crystal	case	theory	remark	energy with respect to bulk rutile (P42/mnm) and gas-phase O2 at 0 K [meV per cation]	E_bulk(parent crystal) − E_bulk(rutile, P42/mnm) [meV per cation]
substrate-free ultrathin film of anatase-type TiO2 (parent space group I41/amd, (112) orientation, 6 cation layers)	29 Å² surface cell with 1 O chemisorbed on each side of the slab in a peroxide configuration	r2SCAN+rVV10	not checked against measurements; these methods wrongly put other TiO2 phases below rutile	404.6	-4.3